1. the gas-phase silylation ReCl5 + Si2H6 → Re(SiH3)Cl4 + SiH3Cl: ωB97M-V//ωB97X-D3(BJ) (ωB97X-V for some structures) (remark: not checked against measurements; a lower saddle may exist; part of the path wasn't followed, so the barrier may be higher; strong spin-orbit coupling is left out) ΔH‡(298 K) for the triplet path, referenced to separated reactants 84.6 kJ/mol
2. zinc-blende GaP (F-43m, #216), Cr on the Ga site, q = 0, S = 3/2, approximately C_3v symmetry: PBEsol on HSE06 geometries summed spin population Σρ(Cr) 2.99 electrons, summed spin population Σρ(Ga) 0.18 electrons, summed spin population Σρ(P) -0.17 electrons
3. aqueous Si-N bond scission in Si(NH2)2(OH)-NH2 (a cluster representing silicon nitride) by H3PO4 in the presence of H3O⁺, associative reaction path, 1 M etchant as a preformed complex, 3 added explicit waters: ωB97M-V/SMD//B3LYP-D4 (remark: this method missed its lab check; ωB97M-V's Si-N barriers are far below those from measured etch rates) Gibbs energy of activation at 25 °C taken as the largest increase from the reactants or any preceding minimum 40.0 kJ/mol, log10 of the Eyring rate constant per bond (s⁻¹) at 25 °C and 1 M preassociated etchant 5.8
4. the aqueous cleavage of the In-O bond of In(OH)2(H2O)-OIn(OH)2(H2O) (a cluster model of In2O3) by water, 3 further explicit waters, in pure water, hydrolysis: r2SCAN-D4/SMD//B3LYP-D4 (remark: this method missed its lab check; the metal has fewer neighbors than in many solids, so may react far more easily than its film; the metal may hold too few waters; ωB97M-V's barriers on metals are below measured ones; forms with a further bridge, which can be much lower, were left out) Gibbs energy of activation at 25 °C taken as the largest increase from the reactants or any preceding minimum 28.3 kJ/mol, decadic logarithm of the Eyring–Polanyi rate per bond in s⁻¹ at 25 °C in neat water 7.8
5. the reaction RuCp2(g) + [AlH(CH3)2]3(g) → RuAl(s) + 2 Al(CH3)3(g) + 2 CpH(g) + 1/2 H2(g): optB88-vdW//rev-vdW-DF2 (remark: this method missed its lab check, putting depositions too far uphill) electronic contribution to the reaction energy 0.20 eV
6. Al3Ni2 (P-3m1, #164), Ni monovacancy neighboring a W interstitial, in a hole beside the vacant site: RPBE (remark: not checked against measurements) ΔEf relative to substitutional W on the Ni sublattice -0.46 eV, ΔEf relative to the most stable W site (Ni-rich limit set by E_f = 0 for a native defect) 1.19 eV, ΔEf relative to the most stable W site (Al-rich limit set by E_f = 0 for a native defect) 0.29 eV, formation energy above that of the most favorable W site, for chemical potentials at the middle of their allowed range 0.74 eV
7. gas-phase reaction in which PH3 adds oxidatively to the acetylacetonato complex Ir(acac)(CO)2 to produce IrH(acac)(PH2)(CO)2, acac: acetylacetonate: ωB97M-V//ωB97X-D3(BJ) (remark: this method missed its lab check on activation energies) enthalpy of activation at 298 K (singlet pathway, from separated reactants) 84.3 kJ/mol
8. Os (P6_3/mmc, #194), Mg diffusion by exchange with a vacancy, Os-site substitutional–vacancy pair, vacancy also on the Os site: RPBE on r2SCAN geometries (remark: the same calculation in r2SCAN missed its lab check on differences between solutes) Q with thermal equilibrium vacancies 5.68 eV, activation energy of diffusion at a fixed vacancy concentration 2.60 eV
9. amorphous Ga-Zn mixed oxide with a molar Ga-to-Zn ratio of 1:1, Zn atom (bonded to 4 O at 1.88 to 2.20 Å), quenched sample no. 8, free of defects: r2SCAN with semicore states (remark: such values missed their lab check; a learned potential made the glass) ⁶⁷Zn quadrupole coupling constant (C_Q) 31.9 MHz
10. Ti-site Ag at the (113) twin boundary in the C54 phase of TiSi2, solute coverage of one atom per 0.72 nm², a < b < c setting: r²SCAN (remark: not checked against measurements; may depend strongly on the coverage; the fracture surfaces are metastable) ΔW_sep per solute atom (Rice-Wang), solute at the most stable site of either fracture surface, negative for embrittlement -1.31 eV, Δ(2γ_int), solute at its most stable site on either fracture surface -0.29 J m⁻², FS segregation energy of the solute from a substitutional site in bulk TiSi2, minimum-energy site on either fracture surface (negative = bound) -2.92 eV
11. bare a-InGaZnO4, band of the Ga-C stretch of CH3 bonded to Ga (one mode per cell) at the reacting site before the step AlMe2* → AlMe* + Me* (earlier: AlMe3 monomer dissociates at its bond to Me), 1.2 nm² surface cell: rev-vdW-DF2 (remark: such values missed their lab check in r2SCAN+rVV10; one small patch, and a learned potential made the glass) harmonic frequency ω 564 cm⁻¹
12. Ti substituting for Ni at the Σ11 (113)[1-10] symmetric tilt grain boundary in fluorite NiSi2, one solute atom per 0.72 nm²: RPBE (remark: not checked against measurements; the cut leaves faces that lie above the crystal's plain ones) change in Griffith work of interfacial separation per solute atom (Rice-Wang, negative if embrittling), solute kept at the site where cleavage finds it 0.16 eV